Calculated properties

[LAK on r²SCAN geometries] amorphous InZnO_x (In/Zn = 2/1), In atom (bonded to 4 O and 1 H; to 5 O without the defect; 2.08 Å from the defect) at an O vacancy holding two H (charge +2; as one H on metal and a hydroxyl; the missing O was bonded to 3 In and 1 Zn; nearest metals In at 2.1 Å, In at 2.1 Å, In at 2.6 Å, Zn at 2.9 Å and In at 3.2 Å) (remark: such values missed their lab check, which had only other elements; a learned potential made the glass): ¹¹⁵In quadrupole coupling C_Q (eQV_zz/h) = -159 MHz
[harmonic transition-state theory on optB88-vdW//rev-vdW-DF2] dissociation of adsorbed Al(CH3)2Cl into adsorbed Al(CH3)Cl and CH3 on the Al/Co-terminated CoAl(110) surface bearing 6.6 Cl atoms per nm², supercell area of 0.91 nm² (remark: the same calculation in rev-vdW-DF2 missed its lab check on clean surfaces' barriers; the program warned about an electronic state; the layer rearranges into a higher form than its reference, and a lower one may exist; any barrier to entering the layer is left out; may be too fast, as any rise to the separated fragments isn't counted): decadic logarithm of the reactive sticking coefficient at 300 °C in the absence of blocking by the layer = -6.6
[RPBE//r²SCAN+rVV10] F-adsorbed Ag(111) (θ = 4.6 F/nm², initially adsorbate-free surface), reaction 1/2 F2(g) → F(surface), 0.86 nm² supercell (remark: r2SCAN+rVV10 missed its lab check): average reaction energy from zero to this coverage = -2.21 eV, average reaction energy from 3.5 per nm² to this coverage = -2.15 eV
[HSE06-D3(BJ)//r²SCAN+rVV10] low-cristobalite SiO2(101) with 4.9 single silanol groups per square nanometre, reaction O-H* + O-ZrCl3* → (O)2ZrCl2* + HCl (later ligand exchange; following O-H* + ZrCl4 → O-ZrCl3* + HCl; the grafted Zr is bonded to one O and one OH of the surface), 1.63 nm² supercell (remark: not checked against measurements): reaction energy ΔE_r to the isolated products = 0.75 eV, reaction energy to the adsorbed products, before desorption = 0.55 eV, energy required to desorb the gaseous product = 0.20 eV
[rev-vdW-DF2//r²SCAN+rVV10] hydroxylated wz-ZnO ((10-10)) with surface densities of 3.0 terminal OH, 3.0 bridging OH and 3.0 H2O per nm², reaction O-H* + Ta(NMe2)5 → O-Ta(NMe2)4* + HNMe2 (first ligand exchange), 1.34 nm² supercell (remark: not checked against measurements): E_ads before reaction (negative = bound) = -0.68 eV, E_rxn (separated products vs. separated reactants) = -0.20 eV, energy of reaction from isolated reactants to isolated products, at the best site identified = -1.28 eV, E(adsorbed products) − E(separated reactants), before desorption = -0.95 eV, energy required to desorb the gaseous product = 0.75 eV
[ωB97M-V/SMD//B3LYP-D4] Ti-N bond-breaking reaction in wet etching of an oxidized titanium nitride surface (modeled as the cluster Ti(OH)3-NHTi(OH)3) by aqueous HF2⁻, pathway with the entering group first bound to the metal, at 1 M etchant with 3 more explicit waters (remark: this method missed its lab check; the change with temperature is unreliable; the metal has fewer neighbors than in many solids, so may react far more easily than its film; the metal may hold too few waters; ωB97M-V's barriers on metals are below measured ones; forms with a further bridge, which can be much lower, were left out): Gibbs energy of activation at 80 °C taken as the largest increase from the reactants or any preceding minimum = 18.1 kJ mol⁻¹, log10 of the reaction rate per bond in 1/s from the Eyring equation at 80 °C with 1 M etchant = 10.2
[r2SCAN] tungsten monocarbide (WC) in P-6m2, V_C–Cl complex, Cl coordinated by 6 W and 8 C: QTAIM atomic charge q(Cl) = -0.88 e, Bader atomic volume of chlorine = 12.0 Å3
[RPBE//r²SCAN+rVV10] GaN(10-10) passivated by one NH2 on each outermost Ga and one H on each outermost N, after replacing 4.1 NH2 per nm² by F, removal of one surface atom as GaF3(g), 0.99 nm² supercell (remark: not checked against measurements; an upper bound): E_rem, lowest value among the sites found, any ligands sourced from the surface = 5.59 eV
[HSE06-D3(BJ)//r²SCAN+rVV10] hydroxylated monoclinic ZrO2(001), with 7.5 bridging OH per nm², reaction O-H* + O-Ta(NMe2)4* → (O)2Ta(NMe2)3* + HNMe2 (later ligand exchange; following O-H* + Ta(NMe2)5 → O-Ta(NMe2)4* + HNMe2; the grafted Ta is bonded to two O of the surface), 1.07 nm² cell (remark: r2SCAN+rVV10 missed its lab check on barriers; other bonds change too): overall energy barrier including desorption (largest rise from any state to a subsequent one) = 0.57 eV
[RPBE//rev-vdW-DF2] the reaction Ta((CH3)3CN)(N(CH3)2)2(NH2)* + H* → Ta((CH3)3CN)(N(CH3)2)(NH2)* + HN(CH3)2* on N-terminated ε-TaN(10-11) (remark: this method puts whole depositions too far uphill): Δ_rE for separately adsorbed species = -0.34 eV
[RPBE on r²SCAN geometries] Ti2CN in I41/amd, Sn_{i} migration, alloy with an ordered atomic arrangement (remark: not checked against measurements): barrier to migration parallel to the (001) plane = 2.69 eV, barrier to long-range 3D migration = 2.88 eV, solution energy at the highest saddle point, relative to bulk Sn = 14.56 eV
[DD-r²SCAN] 4H-carborundum in P63mc, pair made of chlorine substituting for carbon and arsenic substituting for silicon, hexagonal-site C plus hexagonal-site Si, spin moment 0 μB at q = 0, 1 μB at q = -1 (remark: depends on the cell's size): charge-state transition level (0/-1) referenced to the VBM = 3.19 eV, charge-state transition level (0/-1) under the CBM = 0.31 eV
[r²SCAN with semicore states] amorphous GaZnO_x (Ga/Zn = 1/2), Zn atom (bonded to 4 O at 1.92 to 2.05 Å) (the lower in coupling of 2 such), pristine, quenched model 5 (remark: such values missed their lab check; a learned potential made the glass; the sign means little, as η is near 1): ⁶⁷Zn quadrupole coupling constant (C_Q) = -23.9 MHz
[r2SCAN] hexagonal La2O3 in P-3m1, Zr on La's site next to a vacancy of O, charge +3, on the O site with 4 La at 2.37 to 2.45 Å (remark: such values missed their lab check): initial-state contribution to the O 1s XPS binding-energy shift from the pristine crystal, averaged over 3 atoms 1.9 Å from the defect centre = 0.49 eV, initial-state contribution to the O 1s XPS binding-energy shift from the pristine crystal, averaged over 3 atoms 3.1 Å from the defect centre = 0.57 eV, initial-state contribution to the O 1s XPS binding-energy shift from the pristine crystal, averaged over 3 atoms 3.9 Å from the defect centre = 0.41 eV
[r²SCAN+rVV10] alpha-dibismuth triselenide, manganese substituting for bismuth: nearest-neighbor Mn-Se distance (charge state +1) = 2.53 angstrom, off-center distance of the Mn dopant, charge state +1 = 0.32 angstrom, nearest-neighbor Mn-Se distance (charge state 0) = 2.54 angstrom, off-center distance of the Mn dopant, charge state 0 = 0.25 angstrom, nearest-neighbor Mn-Se distance (charge state -1) = 2.68 angstrom, off-center distance of the Mn dopant, charge state -1 = 0.14 angstrom
[LAK on r²SCAN geometries] amorphous In-Ga-Zn oxide (In:Ga:Zn = 1:3:6), In atom (bonded to 4 O; 3.96 Å from the defect) at an O vacancy holding two H (charge 0; as two H on metals; the missing O was bonded to 4 Zn; nearest metals Zn at 1.8 Å, Zn at 2.1 Å, Zn at 2.4 Å, Zn at 2.8 Å and Ga at 3.4 Å) (remark: such values missed their lab check, which had only other elements; a learned potential made the glass): ¹¹⁵In quadrupole coupling C_Q (eQV_zz/h) = -275 MHz
[r2SCAN] (011)-oriented Cu3Sn surface in Pmmn, D0_a, with b < c < a, 16.0 Å slab, 1×1 surface cell, relaxed, terminated by a cut between layers 0.61 Å apart, Cu on the outside of both faces, for the Sn atom lying 1.08 Å under the top atom: atomic displacement along the outward surface normal from the bulk-truncated position = 0.21 angstrom, in-plane displacement from the bulk position = 0.19 angstrom, partial charge from Bader analysis = 0.24 e, minimum Sn-Cu distance = 2.595 angstrom
[optB88-vdW//rev-vdW-DF2] surface reaction Al(CH3)2Cl(ads) → Al(CH3)2(ads) + Cl(ads) on Al/Ir-terminated IrAl(110) with 15.6 Ir adatoms per nm², supercell area of 1.02 nm² (remark: the same calculation in rev-vdW-DF2 missed its lab check on clean surfaces' barriers; the barrier may be far too high, as the path may not begin at the reactant's lowest pose): transition-state energy referenced to the vapour-phase reactant = -2.08 eV
[a mean-field microkinetic model on rev-vdW-DF2 (worse than guessing on published processes)] thermal ALD of MoSi2 on Si-terminated hexagonal MoSi2(10-11) from Mo(C6H6)2, then SiH2I2, doses: 10 Pa for 2 s then 100 Pa for 10 s, with 5 s purges (remark: this model missed its lab check; the model has no sink for the precursor's carbon, so any that stays limits growth; some by-products' volatility is assumed; saturation is unsure, as dense layers rebuild the surface; no growth of MoSi2; that may be false, as this functional puts deposition too far uphill; the lack of growth may be false, as a ligand can't leave in the model): net Mo growth per cycle at 100 °C = 0.00 atoms/nm², net Si growth per cycle at 100 °C = 0.00 atoms/nm²
[ωB97X-D3(BJ)] gaseous Ti(CH2tBu)Cl3⁻, doublet, anion of: trichloro(neopentyl)titanium: largest chlorine–titanium–chlorine bond angle = 115 deg
[harmonic transition-state theory on optB88-vdW//rev-vdW-DF2] the reaction HI* → H* + I* on Rh(111) precovered with 7.0 Cl per nm², 1.01 nm² cell (remark: the same calculation in rev-vdW-DF2 missed its lab check on clean surfaces' barriers; an adsorbed state may be short-lived): log10(k_f/s⁻¹) at 200 °C = 11.0, log10(k_f/s⁻¹) at 300 °C = 11.4, log10(k_f/s⁻¹) at 400 °C = 11.7
[LAK on r²SCAN geometries] amorphous In-Zn oxide (In:Zn = 1:1), Zn atom (bonded to 3 O at 1.87 to 1.93 Å), defect-free, quenched sample 5 (remark: such values missed their lab check; a learned potential made the glass): ⁶⁷Zn quadrupole coupling constant (C_Q) = 52.2 MHz
[ωB97M-V//ωB97X-D3(BJ)] gas-phase dissociation TePh2⁺ → TePh + Ph⁺ (remark: not checked against measurements): D(0 K) = 3.40 eV
[HISS + transition-state theory with a kT/h prefactor] an N dangling bond (backed by two Si) near the interface of Si4O5N2 on Si(001), 3.7 Å into the amorphous Si4O5N2 from interface 2, total charge +1, reaction: N-H → bare N + H on a nearby anion (remark: one path at one site in one model; a carrier stays in the bands, so the reacting atoms have another charge; not checked against measurements): log10 of the zero-point-energy-corrected forward reaction frequency in Hz (s⁻¹) at 125 °C = -25.9, log10 of the zero-point-energy-corrected forward reaction frequency in Hz (s⁻¹) at 400 °C = -9.8